Relaxed structures from a DFT study of a recoiling Al atom in Al2O3; corundum structure, bonded to 6 O, 190-atom cell at 0 K, 46° from pointing at a bonded neighbour, on a line that passes 0.1 Å from the Al atom 2.6 Å ahead

They can include metastable forms, forms that only their symmetry keeps from distorting, and reference structures, such as a clean host or a free molecule. Many lattices were held, and may come from another functional. Learned potentials proposed many of the starting structures, and made any amorphous part.

A supercell after a recoil (76 Al and 114 O atoms), relaxed in r2SCAN:
190
Lattice="0 10.9755 -4.3244 -11.8813 -4.1158 0 -7.1288 6.8597 8.6487" pbc="T T T"
Al -2.369 9.607 -3.967
O -5.491 6.949 -3.156
O -7.866 5.383 -3.114
O -10.237 6.987 -3.112
O -8.046 8.237 -3.122
O -3.292 8.226 -3.133
O -5.477 9.491 -3.124
O -0.712 9.492 -3.131
O -3.104 11.073 -3.129
Al -9.505 2.745 -2.272
Al -11.888 6.871 -2.277
Al -7.125 6.877 -2.273
Al -2.361 6.869 -2.268
Al -4.742 10.981 -2.281
Al -11.877 4.123 -1.796
Al -2.365 4.121 -1.787
Al -9.515 8.244 -1.787
Al -4.741 8.237 -1.801
Al -2.369 12.354 -1.82
Al -7.116 4.122 -1.718
O -13.49 9.643 -1.055
O -11.144 -0.103 -0.967
O -8.763 1.488 -0.965
O -4.022 1.479 -0.975
O -6.202 2.739 -0.962
O -1.45 2.746 -0.971
O -10.946 2.75 -0.975
O -8.77 4.015 -0.954
O -4.021 4.009 -0.974
O -11.141 5.599 -0.967
O -6.39 5.615 -0.964
O -1.637 5.606 -0.971
O -13.334 6.849 -0.967
O -8.582 6.867 -0.962
O -3.832 6.865 -0.973
O -11.155 8.132 -0.951
O -6.393 8.127 -0.971
O -1.644 8.129 -0.971
O -8.768 9.717 -0.961
O -4.019 9.713 -0.964
O -6.206 10.977 -0.964
O -4.016 12.235 -0.954
Al -11.975 9.648 -0.161
Al -4.667 13.788 -0.164
Al -9.515 -2.716 -0.108
Al -11.879 1.372 -0.115
Al -7.12 1.374 -0.108
Al -2.375 1.384 -0.114
Al -9.505 5.501 -0.111
Al -4.728 5.492 -0.109
Al -7.121 9.608 -0.123
Al -2.37 9.599 -0.124
Al -9.507 10.966 0.347
Al -4.755 10.99 0.349
Al -11.9 -1.355 0.379
Al -7.128 -1.364 0.368
Al -9.499 2.75 0.368
Al -4.729 2.758 0.385
Al -2.365 6.842 0.378
Al -11.877 6.882 0.352
Al -7.119 6.863 0.363
O -12.786 -2.776 1.156
O -10.233 -1.472 1.204
O -12.598 0.127 1.19
O -7.85 0.115 1.202
O -10.405 1.381 1.197
O -5.664 1.375 1.202
O -7.851 2.642 1.201
O -3.096 2.625 1.188
O -12.574 2.672 1.155
O -10.224 4.237 1.2
O -5.513 4.24 1.154
O -12.793 5.503 1.205
O -8.045 5.497 1.199
O -3.298 5.493 1.188
O -14.991 6.731 1.199
O -10.231 6.759 1.201
O -5.481 6.765 1.198
O -7.848 8.344 1.196
O -3.095 8.338 1.201
O -12.61 8.354 1.212
O -15.176 9.557 1.24
O -10.409 9.608 1.211
O -5.664 9.608 1.197
O -12.561 10.891 1.243
O -7.856 10.865 1.198
O -10.205 12.465 1.199
O -5.482 12.453 1.208
O -8.037 13.728 1.202
O -5.468 14.986 1.211
Al -14.255 10.978 1.783
Al -9.502 0.011 2.044
Al -11.874 4.122 2.037
Al -7.118 4.124 2.042
Al -14.25 8.161 2.026
Al -9.488 8.231 2.035
Al -4.745 8.232 2.039
Al -7.134 12.341 2.03
Al -11.817 12.392 2.029
Al -14.25 0.006 2.24
Al -11.879 1.382 2.503
Al -7.115 1.385 2.532
Al -14.25 5.463 2.524
Al -9.5 5.491 2.523
Al -4.746 5.49 2.507
Al -16.666 9.546 2.502
Al -11.804 9.608 2.505
Al -7.119 9.606 2.517
Al -9.483 13.731 2.517
O -13.475 1.337 3.27
O -3.91 4.128 3.269
O -13.549 9.621 3.264
O -15.779 11.051 3.258
O -13.426 12.272 3.263
O -10.953 0.012 3.372
O -8.765 1.268 3.363
O -11.134 2.869 3.357
O -6.388 2.861 3.368
O -13.333 4.118 3.372
O -8.581 4.123 3.363
O -15.896 5.384 3.364
O -11.149 5.392 3.363
O -6.406 5.391 3.357
O -13.527 6.994 3.363
O -8.775 6.976 3.363
O -4.022 6.975 3.372
O -15.704 8.222 3.383
O -10.958 8.239 3.369
O -6.205 8.24 3.361
O -8.767 9.497 3.363
O -11.137 11.104 3.384
O -6.397 11.089 3.362
O -8.578 12.355 3.363
O -15.918 13.617 3.386
O -11.163 13.602 3.362
O -6.394 13.614 3.368
O -8.768 15.202 3.364
O -6.186 16.461 3.364
Al -14.234 2.646 4.165
Al -9.496 2.752 4.194
Al -16.641 6.847 4.211
Al -11.872 6.865 4.206
Al -7.125 6.867 4.197
Al -9.478 10.976 4.215
Al -11.878 15.099 4.208
Al -7.122 15.092 4.211
Al -14.252 10.983 4.373
Al -16.613 4.117 4.674
Al -11.889 4.116 4.671
Al -7.109 4.113 4.672
Al -14.281 8.205 4.697
Al -9.498 8.238 4.685
Al -11.827 12.343 4.702
Al -16.644 12.401 4.703
Al -7.119 12.351 4.685
O -12.798 2.745 5.535
O -14.985 4.02 5.539
O -10.235 4.009 5.529
O -17.355 5.599 5.522
O -12.609 5.611 5.523
O -7.847 5.598 5.527
O -15.176 6.856 5.534
O -10.425 6.867 5.523
O -5.68 6.88 5.521
O -17.352 8.127 5.523
O -7.857 8.128 5.525
O -12.62 8.152 5.496
O -14.972 9.709 5.534
O -10.228 9.72 5.522
O -17.512 10.982 5.496
O -12.789 10.993 5.535
O -8.035 10.978 5.522
O -10.208 12.247 5.531
O -7.84 13.836 5.525
O -15.02 1.515 5.566
Al -16.693 1.408 6.354
Al -14.252 5.5 6.371
Al -9.501 5.491 6.361
Al -11.866 9.602 6.382
Al -7.12 9.608 6.373
Al -14.289 2.811 6.831
Al -11.874 6.859 6.848
Al -7.142 6.877 6.846
Al -16.632 6.864 6.854
O -18.274 4.23 7.681
O -13.525 4.231 7.693
O -15.71 5.497 7.695
O -10.961 5.483 7.682
O -8.781 6.748 7.679
O -13.521 6.756 7.685
